Simulation summary

- molybdenum tantalum telluride MoTaTe₄ in P6̄m2, #187: DFT-r2SCAN DOS near EF (about ±0.2 eV) 0.489 states/eV per atom
- AgCuAl2 in R3m, -2% biaxial strain in the (11-20) plane: DFT-PBE DOS near EF (about ±0.2 eV) 0.305 states/eV per atom, energy difference ΔE with respect to the unstrained lattice 6.460 meV per atom, direction-averaged in-plane stress σip (positive for tension) -2.869 GPa
- CSi3 in Pmn21: DFT (LDA) (remark: doubtful) DOS near EF (about ±0.2 eV) 0.123 states/eV per atom
- MnNiP in P-62m: DFT-PBE DOS near EF (about ±0.2 eV) 0.632 states/eV per atom, spin polarization P close to the Fermi level -53.75 %, largest local magnetic moment (spin contribution) 2.342 Bohr magnetons
- SiC (carborundum) in P6̄m2, #187: PBE+D3(BJ) DOS near EF (about ±0.2 eV) 0.286 states/eV per atom, average Fermi velocity 10.79 10⁵ m/s, energy relative to wurtzite 1258 meV per atom
- L12 ScAl3 in Pm-3m, at 4 GPa: DFT-PBEsol DOS near EF (about ±0.2 eV) 0.310 states/eV per atom, average Fermi velocity 7.476 10⁵ m/s
- manganese iron nitride Mn₂Fe₂N in Cmmm, #65: DFT-r2SCAN DOS near EF (about ±0.2 eV) 0.557 states/eV per atom, spin polarization P close to the Fermi level -23.23 %, largest local magnetic moment (spin contribution) 2.762 Bohr magnetons
- TiSi (titanium monosilicide) in Cmmm, #65: DFT-PBE DOS near EF (about ±0.2 eV) 0.568 states/eV per atom, average Fermi velocity 4.683 10⁵ m/s
- ordered Ta₀.₂₅Nb₀.₇₅C in R3̄m, #166, with the lattice vectors of TaNb₃N₄: DFT-PBEsol DOS near EF (about ±0.2 eV) 0.341 states/eV per atom
- chromium aluminum niobium selenide Cr₂AlNbSe₆ in R3, #146, under biaxial strain of +1.5% in the (0001) plane: DFT-PBEsol DOS near EF (about ±0.2 eV) 0.313 states/eV per atom, spin polarization P close to the Fermi level -57.08 %, largest local magnetic moment (spin contribution) 2.689 Bohr magnetons, energy difference ΔE with respect to the unstrained lattice 3.428 meV per atom, direction-averaged in-plane stress σip (positive for tension) 1.889 GPa
- intermetallic Ti₂Ru₃RhAl₂ in P4/mmm, #123, under biaxial strain of -1% in the (001) plane: SCAN DOS near EF (about ±0.2 eV) 0.281 states/eV per atom
- W2PtAl5 in P4/mmm: DFT-PBEsol DOS near EF (about ±0.2 eV) 0.531 states/eV per atom